Computed values

Y on Zr's site in monoclinic ZrO2 [P21/c] (charge 0, spin 1/2, about C1 symmetry, nucleus: Zr with 7 O at 2.05 to 2.25 Å, 2.17 Å from the atom with the most spin) was studied in r2SCAN on HSE06 geometries (remark: a lower, rearranged state exists), where its quadrupolar coupling constant of ⁹¹Zr equals 15.2 MHz and its local spin population from Voronoi analysis equals -0.015 electrons.